Relaxed structures from a DFT study of these cases:
- a Si vacancy with added 3 H near the interface of amorphous SiO2 on amorphous InGaZnO4
- a Si vacancy near the interface of amorphous SiO2 on amorphous InGaZnO4

They can include metastable forms and reference structures, such as a clean host or a free molecule. Learned potentials proposed many of the starting structures, and made any amorphous part.

A periodic cell (Ga20H3In20O150Si34Zn20, charge +1, net moment 2 μB), relaxed in r2SCAN:
247
Lattice="11 0 0 0 11 0 0 0 26.3236" pbc="T T T"
Si 9.317 10.084 0.097
O 4.742 10.286 0.089
O 7.622 9.961 0.169
O 6.722 1.889 0.42
O 9.756 0.55 0.467
O 1.554 7.468 0.517
Zn 8.841 2.154 0.611
O 4.638 3.736 0.585
Zn 0.44 5.784 0.583
Ga 6.288 0.15 0.733
O 2.148 2.489 0.741
O 2.088 10.403 0.821
In 5.402 5.797 0.908
O 9.532 6.026 0.991
O 6.617 7.487 1.157
O 10.007 9.032 1.157
In 8.616 7.585 1.876
Ga 0.946 8.735 1.879
Zn 3.026 3.868 1.966
In 1.916 0.992 2.208
O 9.087 3.227 2.196
O 1.09 4.729 2.186
O 6.087 10.784 2.504
O 4.344 5.406 2.684
Zn 4.653 9.372 2.692
O 2.757 8.453 2.829
Ga 10.732 3.604 2.87
O 0.012 7.48 3.071
O 0.767 10.245 3.149
O 6.054 2.844 3.182
O 3.538 10.931 3.334
O 0.503 2.022 3.373
O 3.193 2.544 3.452
Zn 7.905 2.468 3.475
Zn 3.717 6.993 3.741
O 8.194 8.544 3.678
Ga 5.602 4.517 3.781
O 7.067 5.631 3.919
Zn 0.857 5.911 3.87
Zn 7.44 10.287 3.87
In 5.067 1.208 4.003
Ga 2.284 9.821 4.148
O 8.597 0.819 4.249
O 5.183 8.228 4.267
O 10.417 4.525 4.51
In 10.681 0.599 4.679
In 10.002 8.164 4.767
O 2.461 6.139 4.932
Zn 6.876 7.402 4.876
Ga 2.608 2.212 5.172
O 6.206 10.906 5.296
O 1.796 0.573 5.425
In 8.455 4.932 5.365
O 4.829 4.596 5.454
O 7.333 3.15 5.609
O 2.722 9.009 5.712
O 10.666 9.809 5.748
O 4.313 1.893 5.939
O 8.645 6.952 5.867
Zn 5.074 9.316 5.973
O 0.232 7.002 6.1
O 10.117 1.862 6.329
O 1.924 3.555 6.299
Zn 10.916 3.652 6.325
Ga 3.218 4.992 6.276
In 7.918 1.222 6.364
Ga 1.937 7.52 6.487
Ga 5.692 3.513 6.74
O 6.272 7.951 6.939
O 9.484 4.751 7.285
In 2.102 10.488 7.251
O 3.075 6.405 7.43
O 8.278 10.479 7.401
Ga 10.036 6.612 7.494
Zn 10.126 9.784 7.609
O 4.325 10.169 7.592
Ga 4.595 0.987 7.682
O 6.204 1.863 7.69
O 6.631 4.89 7.714
O 4.052 3.913 7.886
Ga 7.575 8.851 7.867
O 1.608 8.63 8.172
O 2.831 1.258 8.275
Zn 10.388 1.638 8.314
O 9.257 8.109 8.313
O 0.388 0.003 8.421
Ga 2.428 3.049 8.392
Zn 5.736 6.631 8.354
O 8.534 2.186 8.567
Ga 8.021 4.01 8.616
O 0.587 3.219 8.713
O 0.428 6.145 8.746
In 2.346 6.957 9.377
O 4.388 7.675 9.459
Ga 6.91 1.489 9.566
Ga 10.853 4.66 9.63
O 6.907 9.202 9.568
O 5.13 0.729 9.764
Zn 4.881 4.098 9.798
In 4.816 9.641 9.775
O 9.021 4.936 9.889
Zn 0.947 9.626 9.919
O 6.677 3.335 10.028
O 3.149 3.076 10.205
O 6.407 6.297 10.349
O 3.613 5.578 10.553
O 2.825 10.131 10.694
O 10.293 10.352 10.674
In 3.089 1.147 10.834
In 8.461 9.422 10.897
O 7.758 0.735 11.091
Ga 8.058 5.996 11.078
O 1.419 8.017 11.058
O 0.667 4.938 11.261
Ga 4.856 6.813 11.25
O 9.721 2.617 11.439
Zn 2.537 4.293 11.559
O 9.134 7.394 11.576
Ga 10.457 0.927 11.653
O 1.199 1.543 11.846
In 7.689 2.926 11.996
O 4.775 8.6 11.971
In 0.266 6.851 12.341
O 5.675 2.605 12.46
O 7.659 4.95 12.539
Zn 10.879 3.72 12.589
In 2.691 8.998 12.68
O 7.561 9.312 12.819
O 3.592 1.059 12.927
O 4.708 5.957 13.073
O 9.888 10.995 13.222
Zn 7.878 0.248 13.262
O 2.579 4.289 13.432
O 2.282 6.96 13.383
O 5.929 0.123 13.534
Si 5.068 1.5 13.453
Ga 5.693 9.249 13.5
O 10.519 5.368 13.593
Zn 8.618 7.92 13.631
O 10.541 8.392 13.641
O 1.339 10.306 13.792
In 1.774 1.505 13.935
O 8.232 2.055 13.933
Si 3.238 5.707 13.869
O 10.901 2.517 14.107
Si 10.783 9.918 14.083
In 6.543 5.662 14.153
O 6.314 7.8 14.524
O 3.966 9.342 14.454
O 5.06 2.406 14.799
O 8.494 6.457 14.838
Si 9.471 2.482 14.902
Si 9.737 5.44 15.015
O 9.16 3.983 15.395
O 3.571 5.703 15.468
H 6.412 7.812 15.501
O 10.213 10.037 15.604
H 5.991 3.706 15.687
O 2.285 1.837 15.836
O 6.419 4.572 15.836
Si 3.999 9.668 16.061
O 9.648 1.527 16.185
O 10.762 5.884 16.164
O 5.275 10.652 16.231
O 7.792 10.758 16.521
O 2.675 10.377 16.646
Si 9.392 10.995 16.625
H 6.673 6.009 16.946
Si 3.452 5.098 16.98
O 4.327 8.377 16.952
Si 2.438 0.927 17.137
O 4.231 3.696 17.1
O 6.516 6.961 17.088
Si 6.402 0.205 17.24
O 6.19 1.808 17.384
O 1.898 4.913 17.396
Si 0.418 5.546 17.585
Si 5.154 7.366 17.894
Si 4.845 2.51 17.995
O 1.149 1.021 18.095
O 3.702 1.369 18.074
O 4.189 6.08 18.053
O 9.883 10.737 18.133
O 0.53 6.989 18.303
O 10.488 4.549 18.469
O 6.323 10.547 18.715
Si 10.856 0.717 18.991
O 9.993 2.059 19.271
O 5.65 8.066 19.279
O 5.29 3.094 19.437
O 2.546 8.089 19.63
Si 10.269 3.573 19.742
Si 1.097 7.369 19.748
Si 5.774 9.585 19.885
O 4.261 9.95 20.343
O 0.296 0.028 20.373
O 3.063 4.019 20.422
O 0.101 8.398 20.5
O 1.271 6.025 20.615
O 0.597 3.508 20.653
Si 4.641 3.864 20.686
O 9.058 4.107 20.703
O 5.214 5.372 20.865
Si 3.264 8.812 20.897
Si 1.712 4.559 21.1
O 6.652 9.738 21.229
Si 0.552 9.74 21.301
O 2.108 9.565 21.737
O 4.009 7.659 21.775
O 4.903 3.027 22.042
Si 4.977 6.403 22.09
Si 8.781 3.95 22.29
O 6.447 6.944 22.442
O 7.491 3.024 22.547
O 1.885 4.66 22.699
O 10.733 9.894 22.66
O 5.998 0.819 22.818
Si 6.669 10.345 22.756
O 8.868 8.038 22.853
Si 6.054 2.413 22.992
O 10.123 3.403 23.009
O 8.512 5.397 23.045
O 8.241 10.592 23.101
Si 7.828 6.876 23.235
O 4.338 5.542 23.336
Si 9.378 9.495 23.396
O 5.998 9.362 23.829
Si 2.888 5.033 23.897
O 5.735 2.836 24.529
Si 10.55 3.418 24.578
O 2.328 6.331 24.711
O 0.72 2.332 24.829
O 2.949 3.683 24.81
O 7.559 6.928 24.847
O 9.692 9.458 24.974
O 2.976 0.903 25.144
O 2.829 9.07 25.076
O 10.889 4.91 25.174
O 9.116 3.153 25.333
Si 2.228 2.35 25.442
In 8.696 5.257 25.625
In 6.159 8.456 25.629
Si 2.742 7.553 25.694
Si 3.143 10.453 25.905
Si 5.933 3.192 26.092
O 4.298 7.253 26.161
O 6.86 4.54 26.293

A periodic cell (Ga20H3In20O150Si34Zn20, net moment 1 μB), relaxed in r2SCAN:
247
Lattice="11 0 0 0 11 0 0 0 26.3236" pbc="T T T"
Si 9.315 10.077 0.091
O 4.753 10.296 0.061
O 7.621 9.961 0.159
O 9.754 0.549 0.434
O 6.725 1.888 0.415
O 1.552 7.472 0.517
Zn 8.843 2.151 0.623
O 4.639 3.735 0.58
Zn 0.441 5.782 0.592
Ga 6.289 0.15 0.735
O 2.154 2.493 0.738
O 2.106 10.419 0.816
In 5.403 5.794 0.914
O 9.534 6.026 0.986
O 6.631 7.475 1.147
O 10.003 9.033 1.155
In 8.627 7.579 1.891
Ga 0.946 8.722 1.899
Zn 3.016 3.872 1.979
In 1.921 0.993 2.212
O 9.071 3.229 2.199
O 1.082 4.728 2.188
O 6.087 10.772 2.5
O 4.339 5.399 2.68
Zn 4.654 9.366 2.716
O 2.748 8.451 2.833
Ga 10.722 3.6 2.872
O 10.992 7.47 3.07
O 0.769 10.241 3.141
O 6.042 2.833 3.169
O 0.479 2.006 3.345
O 3.542 10.927 3.332
O 3.178 2.538 3.452
Zn 7.898 2.468 3.496
Zn 3.707 6.988 3.748
O 8.19 8.541 3.678
Ga 5.6 4.506 3.78
O 7.065 5.621 3.907
Zn 0.836 5.906 3.903
Zn 7.437 10.283 3.883
In 5.071 1.2 4.014
O 8.593 0.811 4.247
Ga 2.278 9.832 4.159
O 5.181 8.209 4.264
O 10.411 4.517 4.507
In 10.677 0.601 4.686
In 9.995 8.165 4.778
O 2.461 6.122 4.925
Zn 6.872 7.391 4.882
Ga 2.617 2.208 5.184
O 6.191 10.887 5.293
O 1.803 0.566 5.411
In 8.448 4.924 5.371
O 4.829 4.588 5.45
O 7.33 3.138 5.585
O 2.733 9.002 5.707
O 10.686 9.802 5.742
O 4.32 1.891 5.94
O 8.638 6.943 5.853
Zn 5.066 9.304 5.982
O 0.237 6.982 6.082
O 10.118 1.864 6.32
O 1.925 3.555 6.293
Zn 10.919 3.645 6.341
Ga 3.22 4.991 6.279
In 7.938 1.227 6.383
Ga 1.933 7.526 6.505
Ga 5.689 3.502 6.742
O 6.27 7.939 6.936
O 9.485 4.743 7.274
In 2.103 10.484 7.257
O 3.085 6.405 7.427
O 8.29 10.452 7.365
Ga 10.05 6.595 7.493
Zn 10.142 9.775 7.62
O 4.318 10.164 7.597
Ga 4.604 0.98 7.705
O 6.212 1.86 7.684
O 6.642 4.881 7.696
O 4.055 3.913 7.885
Ga 7.583 8.836 7.862
O 1.605 8.609 8.152
O 2.834 1.265 8.263
Zn 10.403 1.625 8.322
O 9.265 8.092 8.288
Ga 2.433 3.05 8.4
Zn 5.732 6.627 8.359
O 0.406 10.996 8.404
O 8.537 2.174 8.558
Ga 8.018 3.999 8.623
O 0.591 3.221 8.706
O 0.44 6.124 8.73
In 2.344 6.957 9.382
O 4.386 7.676 9.463
Ga 6.918 1.477 9.589
Ga 10.857 4.652 9.644
O 6.911 9.199 9.557
O 5.128 0.731 9.748
Zn 4.887 4.095 9.809
In 4.821 9.639 9.786
O 9.023 4.955 9.869
Zn 0.946 9.644 9.941
O 6.682 3.332 10.02
O 3.155 3.074 10.206
O 6.404 6.292 10.34
O 3.625 5.572 10.547
O 2.838 10.132 10.698
O 10.284 10.368 10.672
In 3.078 1.148 10.839
In 8.441 9.48 10.911
O 7.752 0.718 11.098
Ga 8.063 6.011 11.068
O 1.432 8.015 11.058
O 0.689 4.957 11.251
Ga 4.858 6.81 11.257
O 9.727 2.649 11.42
Ga 10.434 0.949 11.639
Zn 2.544 4.297 11.561
O 9.129 7.415 11.563
O 1.193 1.541 11.838
In 7.708 2.927 11.996
O 4.783 8.601 11.977
In 0.266 6.858 12.331
O 5.694 2.606 12.463
O 7.663 4.958 12.523
Zn 10.893 3.724 12.59
In 2.692 8.992 12.681
O 7.555 9.318 12.837
O 3.595 1.075 12.922
O 4.706 5.957 13.074
O 9.885 0.01 13.222
Zn 7.867 0.266 13.259
O 2.585 4.288 13.432
O 2.284 6.961 13.388
Si 5.07 1.515 13.457
Ga 5.698 9.249 13.515
O 5.921 0.13 13.556
O 10.533 5.381 13.59
Zn 8.625 7.922 13.615
O 10.547 8.405 13.629
O 1.342 10.312 13.79
In 1.775 1.508 13.931
O 8.246 2.068 13.936
Si 3.239 5.707 13.872
O 10.92 2.513 14.117
Si 10.781 9.931 14.071
In 6.557 5.646 14.153
O 6.301 7.794 14.537
O 3.96 9.341 14.461
O 5.037 2.417 14.806
O 8.506 6.472 14.827
Si 9.489 2.492 14.902
Si 9.745 5.453 15.006
O 9.193 3.993 15.398
O 3.542 5.7 15.476
H 6.417 7.806 15.512
O 10.217 10.045 15.599
O 2.303 1.82 15.835
H 5.932 3.845 15.8
O 6.425 4.673 15.873
Si 3.995 9.656 16.068
O 9.646 1.536 16.192
O 10.768 5.905 16.161
O 5.271 10.639 16.246
O 7.792 10.759 16.523
Si 9.393 0.001 16.616
O 2.672 10.362 16.663
H 6.563 5.981 16.835
Si 3.445 5.096 16.985
O 4.315 8.366 16.961
Si 2.445 0.918 17.137
O 4.207 3.686 17.116
O 6.524 6.935 17.12
Si 6.402 0.202 17.241
O 6.186 1.804 17.39
O 1.891 4.914 17.414
Si 0.412 5.554 17.58
Si 5.162 7.353 17.892
Si 4.837 2.501 17.995
O 1.154 1.024 18.098
O 3.704 1.351 18.086
O 4.18 6.077 18.061
O 9.884 10.739 18.128
O 0.522 6.995 18.308
O 10.48 4.56 18.469
O 6.332 10.546 18.721
Si 10.857 0.719 18.983
O 9.997 2.062 19.271
O 5.638 8.066 19.284
O 5.285 3.082 19.441
O 2.542 8.103 19.627
Si 10.265 3.578 19.735
Si 1.097 7.375 19.745
Si 5.775 9.583 19.881
O 0.292 0.03 20.372
O 3.059 4.015 20.431
O 4.266 9.957 20.352
O 0.101 8.399 20.505
O 1.281 6.035 20.617
O 0.591 3.521 20.653
Si 4.639 3.858 20.684
O 9.053 4.102 20.702
O 5.211 5.367 20.864
Si 3.265 8.819 20.894
Si 1.71 4.566 21.1
O 6.655 9.733 21.227
Si 0.552 9.744 21.299
O 2.108 9.571 21.736
O 4.004 7.659 21.771
O 4.903 3.025 22.044
Si 4.974 6.403 22.083
Si 8.78 3.947 22.288
O 6.445 6.943 22.434
O 7.491 3.018 22.548
O 1.879 4.668 22.701
O 10.733 9.895 22.66
O 5.998 0.814 22.817
O 8.868 8.035 22.841
Si 6.669 10.339 22.752
Si 6.053 2.409 22.992
O 10.12 3.401 23.011
O 8.509 5.395 23.037
O 8.242 10.589 23.099
Si 7.826 6.874 23.227
O 4.336 5.546 23.332
Si 9.377 9.488 23.392
O 6.002 9.352 23.824
Si 2.885 5.041 23.896
O 5.734 2.831 24.528
Si 10.551 3.421 24.581
O 2.33 6.341 24.709
O 0.725 2.337 24.826
O 2.949 3.691 24.807
O 7.56 6.928 24.837
O 9.688 9.44 24.969
O 2.98 0.912 25.131
O 2.831 9.075 25.075
O 10.891 4.914 25.17
O 9.121 3.155 25.34
Si 2.232 2.356 25.441
In 8.695 5.259 25.625
In 6.162 8.456 25.632
Si 2.742 7.56 25.698
Si 3.152 10.463 25.898
Si 5.934 3.191 26.091
O 4.297 7.256 26.166
O 6.859 4.54 26.283

A periodic cell (Ga20H3In20O150Si34Zn20, charge -1), relaxed in r2SCAN:
247
Lattice="11 0 0 0 11 0 0 0 26.3236" pbc="T T T"
O 4.796 10.31 0.015
Si 9.336 10.084 0.097
O 7.645 9.973 0.173
O 9.782 0.558 0.421
O 6.746 1.895 0.403
O 1.567 7.486 0.52
Zn 8.862 2.156 0.625
O 4.67 3.757 0.557
Zn 0.467 5.787 0.602
Ga 6.302 0.16 0.737
O 2.195 2.526 0.731
O 2.157 10.463 0.814
In 5.425 5.799 0.936
O 9.561 6.035 0.987
O 6.671 7.467 1.139
O 10.019 9.04 1.164
In 8.655 7.576 1.911
Ga 0.934 8.708 1.928
Zn 2.997 3.896 2.005
In 1.919 1.016 2.208
O 9.035 3.243 2.197
O 1.059 4.737 2.207
O 6.066 10.772 2.493
O 4.311 5.403 2.677
O 2.728 8.458 2.842
Zn 4.639 9.373 2.753
Ga 10.685 3.615 2.878
O 10.953 7.473 3.089
O 0.75 10.244 3.134
O 5.995 2.836 3.159
O 0.429 2.001 3.296
O 3.529 10.931 3.347
O 3.128 2.538 3.455
Zn 7.858 2.496 3.503
O 8.163 8.549 3.675
Ga 5.559 4.504 3.798
Zn 3.669 6.989 3.767
O 7.018 5.622 3.92
Zn 0.78 5.906 3.949
Zn 7.418 10.291 3.879
In 5.05 1.204 4.036
O 8.559 0.83 4.241
Ga 2.253 9.854 4.169
O 5.147 8.204 4.292
O 10.358 4.517 4.514
In 10.646 0.62 4.669
In 9.953 8.185 4.802
O 2.424 6.119 4.928
Zn 6.843 7.398 4.906
Ga 2.573 2.209 5.198
O 6.172 10.873 5.287
O 1.754 0.559 5.398
In 8.392 4.924 5.405
O 4.77 4.574 5.456
O 7.284 3.133 5.566
O 2.646 9.003 5.71
O 8.593 6.947 5.843
O 10.551 9.851 5.771
O 4.271 1.886 5.932
Zn 5.057 9.305 6.015
O 0.192 6.988 6.079
O 10.111 1.863 6.318
O 1.869 3.564 6.273
Ga 3.162 4.984 6.296
In 7.933 1.236 6.386
Zn 10.877 3.656 6.374
Ga 1.883 7.531 6.529
Ga 5.628 3.498 6.758
O 6.241 7.949 6.987
O 9.451 4.769 7.29
In 2.013 10.484 7.274
O 3.011 6.394 7.442
Ga 10.003 6.617 7.501
O 8.157 10.51 7.516
O 6.146 1.821 7.625
O 4.238 10.141 7.584
Ga 4.518 0.956 7.712
O 6.605 4.904 7.65
Zn 10.033 9.83 7.663
O 4.007 3.914 7.906
Ga 7.518 8.839 7.979
O 2.746 1.281 8.198
O 1.543 8.613 8.161
O 9.226 8.115 8.272
Zn 10.364 1.661 8.367
Zn 5.662 6.596 8.387
O 0.324 0.002 8.461
O 8.499 2.221 8.466
Ga 2.398 3.052 8.463
Ga 7.943 4.021 8.642
O 0.553 3.264 8.733
O 0.367 6.147 8.749
Ga 6.846 1.43 9.433
In 2.273 6.974 9.408
O 4.345 7.627 9.466
O 5.037 0.698 9.69
Ga 10.752 4.688 9.656
O 6.861 9.073 9.694
In 4.763 9.594 9.813
O 6.621 3.273 9.926
Zn 4.847 4.11 9.892
O 8.919 4.957 9.917
Zn 0.893 9.662 9.999
O 3.126 3.049 10.251
O 6.235 6.061 10.44
O 3.446 5.571 10.569
O 2.796 10.136 10.705
O 10.274 10.343 10.836
O 7.663 0.66 10.894
In 3.093 1.134 10.965
O 1.347 8.011 11.079
In 8.365 9.541 11.088
O 0.507 4.995 11.305
Ga 7.893 5.867 11.257
Ga 4.749 6.728 11.345
O 9.729 2.55 11.39
Zn 2.326 4.285 11.525
O 8.905 7.338 11.683
Ga 10.524 0.921 11.793
In 7.703 2.624 11.846
O 1.224 1.631 11.924
O 4.691 8.553 11.961
O 5.656 2.542 12.331
In 0.061 6.944 12.342
Zn 10.522 3.866 12.601
O 7.611 4.615 12.577
In 2.648 8.938 12.725
O 3.546 1.143 13.038
O 4.506 5.673 13.029
O 7.63 9.472 13.04
O 9.901 0.116 13.386
O 2.162 6.88 13.38
Si 5.061 1.547 13.506
O 2.386 4.172 13.455
Ga 5.732 9.171 13.481
O 5.871 0.136 13.564
O 10.26 5.505 13.635
O 10.373 8.449 13.646
O 1.347 10.218 13.721
Zn 7.856 0.219 13.853
In 5.953 4.234 13.908
Si 3.07 5.619 13.875
O 6.439 7.508 13.919
Zn 8.423 7.771 13.86
In 1.838 2.041 13.968
O 8.168 2.12 14.051
O 10.81 2.703 14.128
Si 10.804 9.932 14.096
O 4.059 9.207 14.49
H 6.159 6.873 14.628
O 5.084 2.517 14.772
Si 9.432 2.602 14.985
Si 9.788 5.525 15.201
O 9.062 4.088 15.522
O 6.229 5.431 15.498
O 3.424 5.643 15.452
O 8.776 6.721 15.468
H 7.168 5.448 15.719
O 10.374 10.089 15.672
O 2.074 2.039 15.953
O 0.154 5.554 16.092
Si 4.046 9.701 16.051
O 9.704 1.605 16.234
O 5.365 10.626 16.224
O 7.889 10.808 16.399
O 2.73 10.535 16.46
Si 9.496 0.049 16.62
H 7.43 7.274 16.56
O 6.7 7.826 16.894
Si 3.689 5.164 16.979
Si 2.454 1.013 17.103
O 4.42 3.747 17.052
O 4.21 8.505 17.112
Si 6.503 0.187 17.197
O 6.314 1.786 17.375
Si 0.657 5.481 17.603
O 2.214 5.045 17.679
Si 5.375 7.574 17.758
Si 4.96 2.521 17.913
O 4.645 6.14 17.854
O 3.773 1.424 17.977
O 1.258 0.923 18.195
O 9.895 10.773 18.155
O 0.529 6.967 18.26
O 10.7 4.49 18.479
O 6.466 10.54 18.685
Si 10.912 0.694 19.024
O 10.081 2.054 19.311
O 5.774 8.067 19.283
O 5.353 3.06 19.404
O 2.587 8.063 19.567
Si 1.135 7.352 19.69
Si 10.395 3.56 19.759
Si 5.879 9.59 19.849
O 4.343 9.936 20.274
O 0.275 0.002 20.432
O 3.148 4.025 20.446
O 0.157 8.373 20.478
O 1.318 6.008 20.565
O 0.693 3.477 20.712
Si 4.728 3.834 20.654
O 9.17 4.131 20.69
Si 3.339 8.794 20.806
O 5.315 5.337 20.85
Si 1.791 4.57 21.097
O 6.721 9.78 21.217
Si 0.618 9.698 21.301
O 4.067 7.636 21.699
O 2.193 9.551 21.665
O 4.987 2.997 22.016
Si 5.043 6.395 22.04
Si 8.855 3.965 22.269
O 6.503 6.959 22.403
O 7.571 3.024 22.509
O 1.939 4.728 22.694
O 10.856 9.797 22.705
Si 6.771 10.352 22.747
O 8.925 8.025 22.843
O 6.101 0.823 22.869
Si 6.139 2.423 22.984
O 10.179 3.421 23.017
O 8.554 5.401 23.023
O 8.357 10.592 23.052
Si 7.868 6.878 23.218
O 4.4 5.566 23.31
Si 9.457 9.469 23.394
O 6.126 9.347 23.816
Si 2.951 5.072 23.889
O 5.817 2.888 24.508
Si 10.595 3.44 24.587
O 2.395 6.359 24.719
O 0.772 2.361 24.828
O 3.002 3.71 24.784
O 7.588 6.921 24.825
O 9.71 9.433 24.982
O 3.025 0.94 25.119
O 2.853 9.095 25.082
O 10.929 4.935 25.175
O 9.166 3.167 25.345
Si 2.283 2.385 25.436
In 8.725 5.269 25.628
In 6.202 8.461 25.636
Si 2.773 7.584 25.715
Si 3.188 10.491 25.891
Si 5.975 3.214 26.086
O 4.325 7.287 26.197
O 6.905 4.552 26.315

A periodic cell (Ga20H3In20O150Si34Zn20, charge -1), relaxed in r2SCAN:
247
Lattice="11 0 0 0 11 0 0 0 26.3236" pbc="T T T"
Si 9.317 10.07 0.083
O 4.759 10.295 0.054
O 7.623 9.955 0.153
O 9.75 0.546 0.414
O 6.722 1.882 0.415
O 1.553 7.471 0.527
Zn 8.843 2.146 0.644
O 4.638 3.74 0.577
Zn 0.444 5.78 0.608
Ga 6.291 0.143 0.739
O 2.166 2.499 0.741
O 2.113 10.429 0.82
In 5.408 5.791 0.938
O 9.538 6.031 0.994
O 6.642 7.468 1.156
O 10.005 9.032 1.153
In 8.637 7.579 1.914
Ga 0.944 8.718 1.92
Zn 3.006 3.879 1.997
In 1.922 0.999 2.22
O 9.055 3.235 2.21
O 1.073 4.732 2.205
O 6.085 10.766 2.5
O 4.325 5.397 2.69
Zn 4.654 9.367 2.746
O 2.736 8.452 2.848
Ga 10.705 3.61 2.889
O 10.971 7.475 3.086
O 0.763 10.244 3.144
O 6.024 2.837 3.168
O 0.454 2.002 3.324
O 3.539 10.924 3.337
O 3.157 2.533 3.454
Zn 7.883 2.49 3.523
O 8.184 8.554 3.685
Ga 5.59 4.508 3.797
Zn 3.69 6.987 3.767
O 7.05 5.628 3.914
Zn 0.815 5.913 3.936
Zn 7.431 10.293 3.901
In 5.063 1.202 4.027
Ga 2.268 9.843 4.177
O 8.584 0.823 4.258
O 5.167 8.201 4.28
O 10.391 4.53 4.519
In 10.671 0.613 4.691
In 9.981 8.181 4.804
O 2.446 6.127 4.941
Zn 6.861 7.4 4.905
Ga 2.611 2.215 5.199
O 6.168 10.876 5.29
O 1.799 0.566 5.407
In 8.426 4.944 5.402
O 4.807 4.587 5.457
O 7.322 3.148 5.572
O 2.712 9.002 5.72
O 10.675 9.821 5.757
O 4.311 1.895 5.94
O 8.617 6.964 5.856
Zn 5.058 9.302 6.005
O 0.222 6.992 6.102
O 10.132 1.887 6.312
O 1.915 3.567 6.282
Ga 3.204 4.998 6.3
In 7.956 1.258 6.399
Zn 10.92 3.672 6.373
Ga 1.913 7.539 6.543
Ga 5.668 3.517 6.762
O 6.259 7.946 6.964
O 9.478 4.771 7.29
In 2.094 10.493 7.273
O 8.268 10.463 7.357
O 3.046 6.402 7.456
Ga 10.052 6.615 7.535
O 6.652 4.922 7.645
Zn 10.125 9.813 7.645
O 4.299 10.158 7.606
Ga 4.593 0.97 7.715
O 6.199 1.855 7.659
O 4.05 3.929 7.9
Ga 7.567 8.854 7.89
O 2.828 1.284 8.247
O 1.595 8.62 8.178
Zn 10.41 1.659 8.332
O 9.261 8.123 8.289
O 0.401 0.024 8.409
Ga 2.436 3.062 8.439
Zn 5.726 6.627 8.411
O 8.536 2.194 8.502
Ga 8.007 4.027 8.607
O 0.59 3.26 8.696
O 0.413 6.131 8.767
In 2.33 6.955 9.429
Ga 6.903 1.474 9.545
O 4.383 7.662 9.488
O 6.928 9.198 9.595
O 5.127 0.717 9.729
Ga 10.815 4.653 9.688
In 4.832 9.616 9.834
O 6.675 3.343 9.92
Zn 4.883 4.106 9.881
O 8.976 4.927 9.915
Zn 0.974 9.656 9.967
O 3.153 3.081 10.23
O 6.35 6.222 10.419
O 3.598 5.577 10.597
O 2.861 10.143 10.723
O 10.294 10.351 10.667
In 3.126 1.157 10.9
In 8.516 9.331 10.95
O 7.789 0.793 11.043
O 1.425 8.025 11.088
Ga 7.993 5.932 11.205
O 9.834 2.677 11.322
O 0.678 5.005 11.262
Ga 4.838 6.779 11.364
O 9.123 7.327 11.461
Ga 10.477 0.958 11.595
Zn 2.5 4.3 11.586
O 1.225 1.544 11.842
In 7.801 2.884 11.839
O 4.763 8.575 12.022
O 5.721 2.659 12.294
In 0.133 6.923 12.324
Zn 10.885 3.78 12.608
O 7.579 4.825 12.611
In 2.668 8.98 12.727
O 7.59 9.376 12.803
O 3.61 1.216 12.963
O 4.593 5.83 13.15
O 9.888 0.134 13.197
Zn 7.86 0.31 13.181
O 2.2 6.971 13.443
O 5.914 0.228 13.512
Si 5.114 1.667 13.454
O 2.445 4.272 13.472
O 10.395 5.421 13.545
O 10.41 8.512 13.51
Ga 5.711 9.333 13.532
O 1.323 10.347 13.755
In 1.77 1.593 13.946
O 8.214 2.147 13.888
Si 3.101 5.695 13.932
In 5.974 4.378 13.995
Zn 8.4 7.995 14.033
Si 10.748 9.993 14.002
O 10.883 2.586 14.124
O 6.465 8.015 14.54
O 3.95 9.375 14.467
O 5.134 2.6 14.741
Si 9.442 2.56 14.883
Si 9.844 5.508 15.077
O 8.91 6.745 15.3
O 9.11 4.065 15.399
O 3.431 5.672 15.53
H 6.349 7.823 15.501
O 10.219 10.107 15.541
O 6.567 5.038 15.816
O 2.175 1.96 15.871
H 7.443 4.655 15.962
O 0.141 5.508 16.06
Si 3.97 9.711 16.07
O 9.577 1.587 16.169
O 5.288 10.632 16.259
H 6.588 6.27 16.495
O 7.815 10.724 16.544
Si 9.401 0.034 16.579
O 2.656 10.489 16.593
Si 3.518 5.09 17.046
O 6.492 7.188 16.994
O 4.168 8.439 17.027
Si 2.444 1.024 17.124
O 4.374 3.746 17.078
Si 6.428 0.189 17.241
O 6.28 1.795 17.384
Si 0.54 5.401 17.593
O 2.043 4.813 17.668
Si 5.161 7.445 17.842
Si 4.934 2.527 17.935
O 3.755 1.423 18.011
O 4.269 6.115 18.054
O 9.955 10.758 18.068
O 1.215 1.09 18.175
O 0.524 6.899 18.238
O 10.522 4.478 18.473
O 6.324 10.571 18.74
Si 10.891 0.71 18.981
O 9.992 2.016 19.327
O 5.638 8.087 19.277
O 5.327 3.063 19.426
O 2.523 8.067 19.576
Si 1.085 7.32 19.674
Si 10.291 3.534 19.759
Si 5.757 9.594 19.879
O 4.234 9.939 20.345
O 0.079 8.339 20.438
O 0.296 10.968 20.352
O 3.092 3.987 20.457
O 1.285 5.996 20.575
O 0.616 3.479 20.679
Si 4.675 3.824 20.669
O 9.081 4.089 20.716
Si 3.25 8.769 20.848
O 5.252 5.33 20.863
Si 1.731 4.545 21.092
O 6.623 9.744 21.239
Si 0.536 9.668 21.259
O 3.997 7.612 21.723
O 2.084 9.481 21.713
O 4.937 2.993 22.034
Si 4.979 6.376 22.061
Si 8.793 3.927 22.297
O 6.44 6.935 22.431
O 7.52 2.976 22.553
O 10.721 9.828 22.625
O 1.879 4.689 22.695
Si 6.663 10.322 22.767
O 6.002 0.798 22.881
O 8.861 8 22.85
Si 6.073 2.396 23.005
O 10.133 3.397 23.029
O 8.492 5.368 23.047
O 8.242 10.559 23.097
Si 7.811 6.848 23.233
O 4.342 5.535 23.322
Si 9.375 9.456 23.385
O 6.004 9.322 23.832
Si 2.89 5.042 23.89
O 5.754 2.86 24.53
Si 10.557 3.419 24.599
O 2.344 6.338 24.718
O 0.729 2.334 24.841
O 2.951 3.688 24.796
O 7.546 6.904 24.843
O 9.696 9.428 24.962
O 2.987 0.913 25.133
O 2.833 9.073 25.086
O 10.897 4.913 25.185
Si 2.241 2.358 25.446
O 9.128 3.153 25.36
In 8.696 5.254 25.642
In 6.163 8.444 25.645
Si 2.746 7.558 25.71
Si 3.157 10.465 25.904
Si 5.939 3.195 26.102
O 4.299 7.255 26.186
O 6.871 4.534 26.32
